The (010) surface plane of sodium selenate (Na2SeO4) (space group Fddd) (5.2 Å thick film) was studied in MACE-MPA-0+D3(BJ) (machine-learned potential), where its γ_surf equals 0.54 J/m².

the Ga2InScO6 (10-10) surface (space group P-3m1) (5.7 Å thick film) was studied in DFT (PBEsol), where its γ_surf equals 0.88 J/m².

Within DFT (PBE), the hexagonal molybdenum disilicide (0001) surface (6.6 Å thick film) (remark: doubtful: it includes the strain energy of another functional's geometry) is found to have a γ_surf of 2.06 J/m².

the gamma-Nb4N3 (100) surface (10.9 Å thick film) was studied in DFT (PBE) (remark: doubtful: it includes the strain energy of another functional's geometry), where its γ_surf equals 1.55 J/m².

Within PET-MAD-S 1.6 (machine-learned potential), the (111) surface plane of cesium hexachlorostannate (Cs2SnCl6) (space group Fm-3m) (11.5 Å thick film) is found to have a γ_surf of 0.09 J/m².

the In4CuAg (100) surface (space group I422) (10.1 Å thick film) was studied in revPBE (remark: doubtful: it includes the strain energy of another functional's geometry), where its γ_surf equals 0.50 J/m².

the ZrHfC2 (100) surface (space group P4/nmm) (9.8 Å thick film) was studied in PET-OMAD-S (machine-learned potential), where its γ_surf equals 3.50 J/m².

Within DFT-LDA, the (110) surface of half-Heusler TiPtGe (space group F-43m) (6.3 Å film) (remark: doubtful: it includes the strain energy of another functional's geometry) is found to have a γ_surf of 2.28 J/m².